Calculated properties

crystal, space group, case, functional, remark, result
Au2NiMo, P4mm, "substitutional Ag impurity at the Au site (next to 8 Au and 4 Mo), 1-in-16 replacement", HSE12s, "doubtful: the cells may differ in a second way, such as a distortion that only some of them made, so their differences needn't come from the stated change", density of states within about 0.4 eV of the Fermi energy 0.451 states/eV per atom
PbS2, Pnnm, "(001)-oriented surface, 10.9 Å thick film", HSE06, -, electron affinity χ 3.63 eV
RhNb2, I4/mcm, "(101)-oriented surface, 10.0 Å thick film", r²SCAN+SOC, -, density of states within about 0.2 eV of the Fermi energy 1.073 states/eV per atom
SiGe, P4122, "neutral Ge vacancy, 64-atom host supercell, Si-rich regime", PET-OMAD-S (machine-learned potential), -, defect formation energy 2.60 eV
FeVTa, P4/nbm, -, r²SCAN+rVV10, -, volume 14.0 A^3/atom
ErSCl, Pmmn, "nanosheet, 1 layer thick", HSE06+D3(BJ), -, electron affinity χ 3.78 eV
Al3B2P4As, Cm, -, PET-MAD-S 1.6 (machine-learned potential), -, "modulus of rigidity (Hill average) 70.49 GPa; isotropic Young's modulus in the Voigt–Reuss–Hill (VRH) scheme 171.1 GPa; Poisson's ratio (Hill) 0.214; calculated Vickers hardness (empirical relation) 10.64 GPa; polycrystalline P-wave velocity 8.117 km/s; speed of sound (shear waves, polycrystal) 4.898 km/s"
ZnIrMg, Imma, "substitutional Au impurity at the Ir site, 8.33% Au doping", HSE12, -, density of states within about 0.4 eV of the Fermi energy 0.298 states/eV per atom